Task: estimate the HSE06 on r²SCAN geometries result for the recoil ejection of Ti from the surface of fluorinated anatase TiO2(001), with 4.7 terminal F per nm² (kick along the outward normal to the Ti atom, which has 5 Ti-O bonds to the surface and lies 1.67 Å below the highest atom, 1.28 nm² cell at 0 K) (remark: not checked against measurements; the free atom's calculated spin isn't the real one's).
Answer: energy required to fully detach neutral Ti without re-optimisation of any atomic positions 21.61 eV

Q: What does optB86b-vdW on r²SCAN geometries give for dissolved Mo in W in Pm-3n (remark: the same calculation in r2SCAN missed its lab check on differences between solutes)?
A: The Q_vac (equilibrium, from the most stable site) is 6.30 eV.

Q: What does DD-PBE0 on HSE06 geometries give for a pair made of hafnium-site lutetium and hafnium-site niobium in baddeleyite-type HfO₂ (charge -1, spin 1/2, about C1 symmetry, nucleus: Hf with 7 O at 2.01 to 2.27 Å, 3.4 Å from the atom with the most spin)?
A: The Voronoi spin population of the atom is 0.006 electrons.

Q: What does DD-PBE0 + transition-state theory with r²SCAN prefactors give for a-In-Ga-Mg-O (In:Ga:Mg = 1:1:1) containing an H_i defect (mean over sites) (remark: a learned potential made the glass; not checked against measurements; only 9 of 18 sites gave a value; a larger cell would probably lower r2SCAN's barrier at some sites)?
A: The log10 of the hop rate (s⁻¹) for the lowest-barrier jump of metal-bound H to form a hydroxyl, charge state -1, 100 °C is -2.1, the log10 of the hop rate (s⁻¹) for the lowest-barrier jump of metal-bound H to form a hydroxyl, charge state -1, 250 °C is 2.2 and the log10 of the hop rate (s⁻¹) for the lowest-barrier jump of metal-bound H to form a hydroxyl, charge state -1, 400 °C is 4.7.

Task: estimate the r²SCAN result for Si-on-Hf substitution near the interface between an orthorhombic Hf₀.₅Zr₀.₅O₂(100) overlayer and amorphous SiO₂ (0.1 Å into the amorphous SiO2 from interface 1, at a site bonded to 6 O, Fermi level at the VBM of orthorhombic Hf0.5Zr0.5O2, against Si and hcp Hf) (remark: one site in one model; includes a wider rearrangement of the stack; not converged with the cell's size; not checked against measurements).
Answer: defect formation energy in charge state 0 2.88 eV, defect formation energy in charge state -1 7.61 eV and defect formation energy in charge state -2 11.37 eV

Task: estimate the HSE06 ΔSCF on r²SCAN+rVV10 geometries result for a surface Al atom (bonded to 3 N; 2.1 Å below the adsorbate-free surface's top heavy atom) beside intact adsorbed AlMe3 on AlN(0001) with 3/4 ML of F (1 ML = one per top-layer Al atom) (coverage 1.00 per nm²) (remark: its lab check passed, but had no case like this; the slab has an unscreened polarization field; the slab's own field lowers the top's lines by roughly 0.55 eV against the substrate's; its calibration, in a metal, may not carry over; a bond of the surface opens).
Answer: Al 2p3/2 binding energy (referenced to the vacuum level of the adsorbate-free surface, calibrated to one measured line) 80.87 eV

Task: estimate the G0W0@ωB97X-D3(BJ)//ωB97X-D3(BJ) result for gaseous Mn(EtCp) (name: (ethylcyclopentadienyl)manganese) (remark: not checked against measurements).
Answer: binding energy of the occupied level numbered 7 from the HOMO, degenerate sets counted once 12.1 eV, binding energy of the occupied level numbered 8 from the HOMO, degenerate sets counted once 12.2 eV, binding energy of the occupied level numbered 9 from the HOMO, degenerate sets counted once 12.2 eV, binding energy of the occupied level numbered 10 from the HOMO, degenerate sets counted once 12.3 eV, binding energy of the occupied level numbered 11 from the HOMO, degenerate sets counted once 12.4 eV and binding energy of the occupied level numbered 12 from the HOMO, degenerate sets counted once 12.8 eV

Q: What does transition-state theory with Eckart tunneling on PW6B95-D3(BJ)//ωB97X-D3(BJ) give for the vapor-phase ligand metathesis of NbH₂F₃ with AlH₃ giving NbH₃F₂ and AlH₂F (remark: not checked against measurements; in ωB97M-V at 300 °C it's limited by collisions, so only an upper bound; overstated, as the saddle lies below the reactants)?
A: The common logarithm of the high-pressure limiting rate coefficient in cm³ molecule⁻¹ s⁻¹ at 100 °C is -9.4, the common logarithm of the high-pressure limiting rate coefficient in cm³ molecule⁻¹ s⁻¹ at 200 °C is -9.3, the common logarithm of the high-pressure limiting rate coefficient in cm³ molecule⁻¹ s⁻¹ at 300 °C is -9.3 and the common logarithm of the high-pressure limiting rate coefficient in cm³ molecule⁻¹ s⁻¹ at 400 °C is -9.2.

Task: estimate the PBE0-D3(BJ) on r²SCAN+rVV10 geometries result for the reaction Si-C + HCl → Si-Cl + H-C of one molecule with one Si-C bond in Si₄₀C₄₄H₆₀ model of a-SiC:H at 42 at% H (at one 1.9 Å bond picked for a low transition state, with the attacked Si bonded to 4 C, and the leaving C to 4 Si at angles of 84°, 104° and 136° to the bond) (remark: the glass is a bond-switching model; the highest of 2 saddles).
Answer: calculated Eg (Γ point, TS) 3.94 eV

Q: What does r²SCAN-D4/SMD//B3LYP-D4 give for the process NH₂OH + SiH(SiH₃)₂(OSiH₃) → Si(ONH₂)(SiH₃)₂(OSiH₃) + H₂ in the aqueous phase (undissociated molecules at 1 mol/L in pure water, no explicit solvent) (remark: checked against only a few measurements)?
A: The Gibbs free energy of reaction at 25 °C is -70.3 kJ/mol.

Q: What does r²SCAN+rVV10//rev-vdW-DF2 give for Mo(C₆H₆)₂(ads) → Mo(C₆H₆)(ads) + C₆H₆(ads) on Si-terminated MoSi₂(112) (tetragonal phase) precovered with 19.4×10¹⁴ Mo atoms/cm² (1.65 nm² cell) (remark: the same calculation in rev-vdW-DF2 missed its lab check on clean surfaces' barriers; the barrier may be far too high, as the path may not begin at the reactant's lowest pose; the surface itself rearranges; only an estimate, as no saddle converged)?
A: The transition-state energy referenced to the vapour-phase reactant is -5.28 eV.

Q: What does r²SCAN give for an O atom (bonded to 4 In; 3.20 Å from the defect) at an O vacancy (charge +2; the missing O was bonded to 4 In; nearest metals In at 2.3 Å, In at 2.5 Å, In at 2.6 Å, In at 2.9 Å and In at 3.2 Å) in amorphous In-Ga-Zn-O (In:Ga:Zn = 3:2:1) (remark: not checked against measurements; a learned potential made the glass; without the cell's charged background, about 0.2 eV higher per unit of positive charge; with the core hole its sign may differ)?
A: The initial-state O 1s core-level shift (CLS) from the mean O binding energy in the defect-free film is -0.04 eV and the change in the atom's initial-state O 1s binding energy on introducing the defect is -0.04 eV.

Task: estimate the r²SCAN result for substitutional palladium on an titanium site in a-TiB₂ (mean over sites) (remark: not checked against measurements; a learned potential made the glass).
Answer: substitution energy with bulk Pd and bulk Ti as reference states 1.91 eV

Task: estimate the r²SCAN on HSE06 geometries result for N on O's site next to Si on Zr's site in monoclinic ZrO2 in P21/c (charge 0, spin 1/2, on the O site with 4 Zr at a mean 2.21 Å, about C1 symmetry, nucleus: O with 3 Zr at 2.05 to 2.15 Å, 3.24 Å from the atom with the most spin) (remark: this charge is never the stable one; in a test radical the isotropic part was over 25% off the all-electron value).
Answer: isotropic hyperfine parameter a for ¹⁷O -2.64 MHz and anisotropic part b of the ¹⁷O hyperfine interaction (A∥ = a_iso + 2b) -2.05 MHz

Task: estimate the r²SCAN+rVV10 result for the ligand transfer Cl* + SiI(CH3)3 → I* + SiCl(CH3)3, which hands I to a top Ni atom (originally bonded to 5 Cl) on NiCl₂ (101̄4) (1.44 nm² cell) (remark: not checked against measurements; includes a rearrangement after desorption).
Answer: desorption energy of the volatile product -0.12 eV

Task: estimate the r²SCAN ΔSCF on r²SCAN+rVV10 geometries result for a surface Si atom (bonded to 4 O, and to N of the adsorbate; 1.0 Å below the adsorbate-free surface's top heavy atom) beside intact adsorbed ZrCp(NMe2)3 on dehydrated amorphous SiO₂ with strained, exposed Si sites and 1.4 free OH/nm² (coverage 0.69 per nm²) (remark: its lab check passed, but had no case like this; one small patch, and a learned potential made the glass; the surface is metastable, as it has a lower form; partly dissociated, with a bond stretched by over 18%; at best metastable, as a reacted form is lower).
Answer: Si 2p3/2 binding energy (referenced to the vacuum level of the adsorbate-free surface, calibrated to one measured line) 108.49 eV, Si 2p3/2 core-level shift with respect to the substrate line -0.33 eV, initial-state term of ΔEB(Si 2p3/2) relative to the substrate line 0.20 eV and final-state contribution to the Si 2p3/2 core-level shift relative to the substrate peak -0.53 eV

Task: estimate the RPBE ΔSCF on r²SCAN+rVV10 geometries result for a surface Cu atom (bonded to 8 Cu, and to Zr of the adsorbate; 0.3 Å below the adsorbate-free surface's top heavy atom) beside intact adsorbed ZrCl4 on bare (100)-oriented copper surface (coverage 0.99 per nm²) (remark: its lab check passed, but had no case like this).
Answer: Cu 2p3/2 core-level binding energy relative to EF (calibrated against one experimental peak) 933.25 eV and Cu 2p3/2 core-level shift with respect to the substrate line 0.44 eV

Q: What does r²SCAN give for cadmium interstitial migration in Ni₃Si in Pm3̄m?
A: The Bader charge on Cd at the saddle point is -0.10 e, the magnetic moment of Cd at the transition state is 0 Bohr magnetons, the relaxation volume at the saddle point is 31.4 Å³, the minimum Cd-Ni distance at the transition state is 2.25 angstrom and the minimum Cd-Si distance at the transition state is 2.36 angstrom.

Task: estimate the RPBE//r²SCAN+rVV10 result for the reaction Zn(PMe3)2* + 2 F* → ZnF2(PMe3)2(g) at the added Zn atom (originally bonded to 5 F) on ZnF2(110) with one added ZnF2 unit (1.65 nm² cell) (remark: not checked against measurements; a state may be metastable).
Answer: E_des of the etch product 1.50 eV

Task: estimate the HSE result for N on O's site with added H near the interface of amorphous Al2O3 on amorphous InGaZnO4 (0.6 Å into the amorphous InGaZnO4 from interface 2) (remark: one site in one model; the passivant doesn't stay bonded at the defect; this method missed its lab check).
Answer: a_iso (14N, atom with the most spin, q = +4) 21.2 MHz

Q: What does LC-ωPBE-D3(BJ)/SMD//B3LYP-D4 give for the aqueous cleavage of the Y-O bond of YCl2(H2O)-OY(OH)2(H2O) (a cluster model of Y2O3) by HF2⁻ (3 further explicit waters, etchant at 1 mol/L, a path on which the metal first binds the new group) (remark: this method missed its lab check; includes the metal's uptake of water; the metal may hold too few waters; forms with a further bridge, which can be much lower, were left out)?
A: The free energy of the second transition state (formation of the Y–F bond) relative to the isolated reactants at 25 °C is -112.5 kJ/mol.

Q: What does r²SCAN give for an O atom (bonded to 1 Ga and 3 Zn; 2.76 Å from the defect) at interstitial H (charge -1; as a hydroxyl; nearest metals Zn at 2.4 Å, Ga at 2.4 Å, In at 2.7 Å, Zn at 2.8 Å and Zn at 2.8 Å) in amorphous In-Ga-Zn-O (In:Ga:Zn = 1:3:2) (remark: not checked against measurements; a learned potential made the glass; metals trap two of the electrons, and in HSE06 such forms are almost never as stable as charge +1; without the cell's charged background, about 0.2 eV higher per unit of positive charge; with the core hole its sign may differ)?
A: The initial-state O 1s core-level shift (CLS) from the mean O binding energy in the defect-free film is 0.33 eV and the change in the atom's initial-state O 1s binding energy on introducing the defect is 0.03 eV.

Q: What does r²SCAN molecular dynamics give for one impact of a neutral 5 eV H atom on reconstructed F-terminated amorphous Al₂O₃ (incident along the normal, aimed at a point 0.1 Å from the highest Al atom, on a line that passes 0.84 Å from F 1.3 Å above the top and 0.10 Å from Al at the top, slab at 0 K, depths below the host's highest atom, negative above it) (remark: one trajectory, not a mean; a learned potential made the glass)?
A: The lattice kinetic energy of the slab at time 0.3 fs is 0.00 eV, the lattice kinetic energy of the slab at time 2.3 fs is 0.00 eV, the lattice kinetic energy of the slab at time 4.4 fs is 0.00 eV, the lattice kinetic energy of the slab at time 6.5 fs is 0.01 eV, the lattice kinetic energy of the slab at time 9.1 fs is 0.11 eV and the lattice kinetic energy of the slab at time 11.4 fs is 0.31 eV.

Task: estimate the r²SCAN result for a silicon dangling bond back-bonded to three carbon atoms near the interface of SiO₂ on the polar basal faces of 4H-SiC (model #3) (0.6 Å into the 4H-SiC from interface 1, the Si face, (0001), of 4H-SiC against SiO2, total charge 0, reaction: Si• + H2O → Si-OH + H) (remark: one path at one site in one model; the released atom ends up bonded, not free; the top is that of the reactants' approach, before the bond breaks; not checked against measurements).
Answer: ΔE‡ (forward) 0.17 eV and reverse barrier 2.56 eV